First-principles data

| Compound | Space group | System | Functional | Remark | Result |
|---|---|---|---|---|---|
| (010) Ni3Dy2B6 surface | Cmmm, no. 65 | 2 B termination above Ni3B2 | DFT (r2SCAN) | - | vacuum work function 5.3 eV |
| (114) Cr3Sr2As2O2 surface | I4/mmm, no. 139 | a half-occupied layer of Cr termination above SrAs | DFT (r2SCAN) | - | azimuthally averaged tensile surface stress 0.2 N/m |
| MnNi3Al2 | P-3m1 | (10-10) surface, ending in NiAl over MnNi | DFT (r2SCAN) | - | specific surface energy 2.3 J/m² |
| (100) GaMgN surface | P4/nmm, no. 129 | a half-occupied layer of GaMgN termination above GaMgN | DFT (r2SCAN) | - | vacuum work function 3.7 eV |
| pyrochlore V2Y2O7 | - | - | r2SCAN+U | - | saturation magnetisation μ_0M_s 0.19 T |
| Ge0.111Sn0.889 | Fd-3m, no. 227 | random substitutional alloy | DFT (r2SCAN) | - | mixing enthalpy ΔH_mix 19.2 meV/atom; Ω (regular solution model) 0.194 eV per shared site; D_calc 5.57 g/cc; deviation from Vegard's law, (V − V_Vegard)/V_Vegard 0.1 % |
| MgNa6S4 | P63mc, no. 186 | Li_{Mg} center | r2SCAN with HSE06 band edges | - | (-/0) defect level above the top of the valence band 1.23 eV; (-/0) defect level below the bottom of the conduction band 2.33 eV |
| (101) Zr4CN surface | I41md, no. 109 | a half-occupied layer of N termination above Zr and Zr2C | DFT (r2SCAN) | - | vacuum work function 3.9 eV |
| m-ZrO2 | - | nearest-neighbor Mg_{Zr}–Al_{Zr} pair | hybrid DFT (HSE06) | the host may rearrange around Al_Zr–Mg_Zr(+2); the host may rearrange around Al_Zr(+1); the host may rearrange around Mg_Zr(+2) | complex binding energy (Fermi level at the host's own trapped hole's level, positive if bound) 0.81 eV |
| (10-1) Sn5Se4 surface | P21/c, no. 14 | Se termination above Sn, Sn and Sn, from the bulk band edges | hybrid DFT (HSE06) | - | ionization potential (IP) 4.8 eV |
| (101) Bi2Mg2Ba surface | I4/mmm, no. 139 | a half-occupied layer of Ba termination above Mg, from the bulk band edges | hybrid DFT (HSE06) | - | ionization potential (IP) 2.7 eV |
| Lu2SiO5 | P21/c | Mg on Lu's site, site 4e at 0.03 0.12 0.23 | r2SCAN with HSE06 band edges | further charges may be stable | no. of unpaired e⁻ (charge 0) 1; no. of unpaired e⁻ (charge -1) 0.00 |
| HfSiO4 | I41/amd, no. 141 | Cl_{i} center | DD-RSH-CAM | - | (4+/5+) defect level above the top of the valence band 1.11 eV; (4+/5+) defect level below the bottom of the conduction band 7.81 eV; (0/+) defect level above the top of the valence band 3.75 eV; (0/+) defect level below the bottom of the conduction band 5.16 eV; (-/0) defect level above the top of the valence band 3.77 eV; (-/0) defect level below the bottom of the conduction band 5.15 eV |
| Al4Y2Sr6O15 | C2, no. 5 | N_{O} center, 2a (0, 0.5, 0) | r2SCAN with HSE06 band edges | - | no. of unpaired e⁻ (charge +1) 2; no. of unpaired e⁻ (charge 0) 1; no. of unpaired e⁻ (charge -1) 0.00 |
| La5O2NS4 | C2/m, no. 12 | V_{O} center, atomic position 4i: 0.5, 0, 0.09 | r2SCAN with HSE06 band edges | further charges may be stable | (+/2+) defect level above the top of the valence band 1.33 eV; (+/2+) defect level below the bottom of the conduction band 0.95 eV; (0/+) defect level above the top of the valence band 2.13 eV; (0/+) defect level below the bottom of the conduction band 0.14 eV |
| Mg2CoRh5B2 | P4/mbm | dilute Si solute | DFT (r2SCAN) | it replaces Co; with a chemical potential of -0.5 eV for the replaced atom | heat of solution ΔH_sol from the pure element -3.07 eV |